HSE06 on r2SCAN geometries run on interstitial Cu in amorphous La2Hf2O7, charge state q = +1, electron chemical potential at midgap, average over the cells' most stable sites (remark: not checked against measurements; a learned potential made the glass) finished: E_sol (ref. free Cu atom) = -2.39 eV
RPBE on r2SCAN geometries run on CuAl2 [I4/mcm], Ag on Cu's site, rich limits set by the pure elements or spontaneous vacancies, ignoring other compounds (remark: not checked against measurements) finished: dissolution energy of Ag from bulk Ag (Cu-rich) = 0.82 eV, dissolution energy of Ag from bulk Ag (Al-rich) = 0.36 eV
DFT (r2SCAN) run on NiAl [Pm-3m], W on Ni's site (remark: not checked against measurements) finished: solution energy of W relative to bulk W and bulk Ni = 2.69 eV
PBEsol on r2SCAN geometries run on NiSi [Pnma], magnesium incorporated on the nickel sublattice (Mg(Ni)) (remark: not checked against measurements) finished: solution energy of Mg relative to bulk Mg and bulk Ni = 2.88 eV